Computed values

Compound, Symmetry, Functional, Result
monoclinic Y6ZnTe3Se2, "C2/m, no. 12", r2SCAN+rVV10, mean Y Bader volume 16.9 Å^3; mean Zn Bader volume 34.0 Å^3; mean Te Bader volume 39.9 Å^3; mean Se Bader volume 32.5 Å^3
trigonal NaAgSiF6, "P312, no. 149", DFT-r2SCAN, mean Na Bader volume 9.9 Å^3; mean Ag Bader volume 21.5 Å^3; mean Si Bader volume 2.3 Å^3; mean F Bader volume 14.7 Å^3
CaYRhPt, P4mm, DFT-r2SCAN, mean Ca Bader volume 13.0 Å^3; mean Y Bader volume 14.1 Å^3; mean Rh Bader volume 26.7 Å^3; mean Pt Bader volume 28.3 Å^3
orthorhombic La3CrS6 (lanthanum chromium sulfide), "Pnnm, no. 58", DFT-r2SCAN, mean La Bader volume 20.2 Å^3; mean Cr Bader volume 10.5 Å^3; mean S Bader volume 25.9 Å^3